First-principles data

Formula	System	Theory	Remark	min E<sub>seg</sub> vs. substitutional solute in bulk Al<sub>3</sub>Sc (E<sub>seg</sub> < 0: segregation favored) [eV]
substitutional Mo on the Sc site at the Σ5 (210)[001] symmetric tilt grain boundary in L1₂-ordered Al<sub>3</sub>Sc	one solute atom per 1.12 nm²	DFT-PBEsol	not checked against measurements	-0.39